Simulation summary

crystal, space group, functional, log moment slope with log volume, hydrostatic bulk modulus [GPa]
Ti₅Mn₄Ir, "P4/mmm, No. 123", r2SCAN, 5.02, 129
Ni5Pt4, C2/m, r2SCAN, 0.66, 228
Ti2CoNiIr2Al2, P-4m2, r2SCAN, 1.02, 209
CoPd, "Cmmm, No. 65", r2SCAN, 0.25, 186